compound  case  theory  remark  e²qQ/h for ²⁵Mg [MHz]  net spin within the atom's Voronoi cell [electrons]
rock salt MgO  Hf substituting for Mg (HfMg), charge 0, spin 1, about C2h symmetry, nucleus: Mg with 6 O at 2.10 to 2.18 Å, 2.95 Å from the atom with the most spin, mean of 2 alike  PBEsol on HSE06 geometries  another electronic state than HSE06's; not a gapped ground state in this method  -3.01  0.038